compound & space group & method & volume [Å³/atom] \\
\hline
CsAuZnTe2 & Cmme & PBEsol & 33.3 \\